Computed values

(010)-oriented monoclinic HLaS$_{2}$ surface (P2$_{1}$/m, no. 11), film thickness 13.2 Å by optB88-vdW → specific surface energy 0.68 J m⁻²
(010)-oriented orthorhombic Mo$_{3}$Ti surface (Cmmm, no. 65), film thickness 11.2 Å by EAM (force field) → specific surface energy 1.96 J m⁻²
CaAuZn2 (Cmcm), (010) surface, 9.9 Å film by DFT-PBEsol → specific surface energy 0.79 J m⁻²
(110)-oriented monoclinic CoMnNi$_{2}$Pt$_{2}$ surface (P2/m, no. 10), film thickness 13.7 Å by DFT (r2SCAN) → specific surface energy 2.05 J m⁻²
(100)-oriented orthorhombic Pd$_{6}$Pt$_{2}$V surface (Fmmm, no. 69), film thickness 3.8 Å by MS-PBEl (remark: doubtful: it includes the strain energy of another functional's geometry) → specific surface energy 1.89 J m⁻²
(010)-oriented monoclinic CGe$_{2}$Si$_{5}$ surface (Cm, no. 8), film thickness 3.7 Å by hybrid DFT (HSE06) (remark: doubtful: it includes the strain energy of another functional's geometry) → specific surface energy 0.97 J m⁻²
(010)-oriented orthorhombic N$_{2}$STi$_{2}$ surface (Cmc2$_{1}$, no. 36), film thickness 5.9 Å by optB88-vdW (remark: doubtful: it includes the strain energy of another functional's geometry) → specific surface energy 1.37 J m⁻²
(101)-oriented tetragonal AlPb$_{2}$Zr$_{5}$ surface (I4/mcm, no. 140), film thickness 4.9 Å by r²SCAN+rVV10 (remark: doubtful: it includes the strain energy of another functional's geometry) → specific surface energy 1.72 J m⁻²
TiTa2Mo6 (P-31m), (11-20) surface, 7.7 Å film by hybrid DFT (HSE06) (remark: doubtful: it includes the strain energy of another functional's geometry) → specific surface energy 3.21 J m⁻²
(11-20)-oriented rhombohedral F$_{6}$GaIn surface (R-3, no. 148), film thickness 5.2 Å by DFT (LDA) (remark: doubtful: it includes the strain energy of another functional's geometry) → specific surface energy 0.90 J m⁻²
(100)-oriented triclinic AsGeSbSr$_{2}$ surface (P-1, no. 2), film thickness 13.5 Å by PET-OMat-S (machine-learned potential) → specific surface energy 0.41 J m⁻²
(11-20)-oriented rhombohedral ErLiS$_{2}$ surface (R-3m, no. 166), film thickness 3.9 Å by DFT-PBEsol (remark: doubtful: the reference from which the result counts may be unsound) → specific surface energy 0.63 J m⁻²